crystal  system  functional  remark  result
a shorted capacitor of polar (Pca21) Hf0.5Zr0.5O2 (001) between Ti-ended TiN(111) electrodes  8 cation planes thick, ordered alloy, rock-salt TiN strained to fit the film, abrupt single-domain model, polarization counted from cubic fluorite, polarized from bottom to top, with one added O atom between cation planes 3 and 4 from the bottom, one per 79 Å², neutral cell  r2SCAN+rVV10  not checked against measurements; the film became distorted at an interface  raw formation energy of an added O atom with respect to O2 at 0 K -3.12 eV; electrons transferred from defect to bottom-electrode atoms (Bader) -0.12; Bader electron transfer from the defect to the top electrode atoms -0.07; Bader charge of the added O -1.28 e
Mo/o-Hf0.5Zr0.5O2/Mo stack in short circuit ((001)-oriented Pca2_1 film, (110)-oriented metal)  8 cation planes, ordered alloy, bcc Mo strained to fit, abrupt single-domain slab, polarization taken from cubic fluorite, bottom to top, O interstitial sitting between cation planes 3 and 4 from the bottom, one per 79 Å², neutral cell  RPBE on r2SCAN+rVV10 geometries  not checked against measurements  raw formation energy of an added O atom with respect to O2 at 0 K 1.90 eV